| Formula | System | Method | Remark | Initial-state O 1s binding-energy shift (relative to its element's mean in the defect-free film) [eV] | Initial-state O 1s binding-energy shift (relative to the same atom without the defect) [eV] |
|---|---|---|---|---|---|
| amorphous form of InGaZnO₄ | O atom (bonded to 1 In and 3 Ga; to 1 In and 2 Ga without the defect; 2.83 Å from the defect) at interstitial H (charge -1; as a hydroxyl; nearest metals Ga at 2.5 Å, In at 2.7 Å, In at 2.9 Å, In at 2.9 Å and Zn at 3.0 Å) | r²SCAN | not checked against measurements; a learned potential made the glass; it may ionize in a larger cell; metals trap two of the electrons, and in HSE06 such forms are almost never as stable as charge +1; includes a lasting rearrangement of the glass; without the cell's charged background, about 0.2 eV higher per unit of positive charge; with the core hole its sign may differ | 0.07 | 0.39 |
| amorphous indium gallium zinc oxide with an atomic ratio of In:Ga:Zn = 1:2:1 | O atom (bonded to 1 In, 1 Ga and 2 Zn; 3.39 Å from the defect) at an O vacancy holding two H (charge 0; as two H on metals; the missing O was bonded to 1 In, 2 Ga and 1 Zn; nearest metals Zn at 1.9 Å, Ga at 2.0 Å, In at 2.2 Å, Ga at 3.0 Å and Ga at 3.2 Å) | r²SCAN | not checked against measurements; a learned potential made the glass; includes a lasting rearrangement of the glass; with the core hole its sign may differ | -0.05 | -0.05 |
| amorphous indium gallium zinc oxide with an atomic ratio of In:Ga:Zn = 1:3:2 | O atom (bonded to 2 Ga and 1 Zn; 2.86 Å from the defect) at an O vacancy holding two H (charge +2; as one H on metal and a hydroxyl; the missing O was bonded to 1 Ga and 3 Zn; nearest metals Ga at 1.7 Å, Zn at 2.1 Å, Zn at 2.2 Å, Zn at 2.7 Å and Ga at 3.0 Å) | r²SCAN | not checked against measurements; a learned potential made the glass; includes a lasting rearrangement of the glass; without the cell's charged background, about 0.2 eV higher per unit of positive charge; with the core hole its sign may differ | 0.61 | 0.52 |
| amorphous indium zinc oxide with an atomic In:Zn ratio of 1:3 | O atom (neighbours Zn at 2.03 Å (which has 5 O), In at 2.04 Å (5 O), Zn at 2.05 Å (4 O), Zn at 2.11 Å (4 O); 2.87 Å from the defect) at interstitial H (charge -1; as H on metal; nearest metals Zn at 1.7 Å, Zn at 1.8 Å, In at 2.7 Å, Zn at 2.7 Å and Zn at 2.9 Å) | r²SCAN | not checked against measurements; a learned potential made the glass; usually not the lowest form at this charge; without the cell's charged background, about 0.2 eV higher per unit of positive charge; with the core hole its sign may differ | 0.23 | 0.41 |